Calculated properties

r²SCAN+rVV10 run on monoclinic Cs12(HF)(SH)6(SeH)4Te (Pm, monoclinic), (032) surface plane finished: surface energy = 0.25 J/m2
r²SCAN+rVV10 run on Rb2In4Se7 (P31c), (10-10) surface (remark: perhaps lowered by a distortion) finished: surface energy = 0.47 J/m2
r2SCAN run on Bi6Ti4O17 (P1), (1-10) surface finished: surface energy = 0.98 J/m2
r²SCAN+rVV10 run on orthorhombic HgZn2Te3 (Imm2, orthorhombic), (010) surface plane finished: surface energy = 0.36 J/m2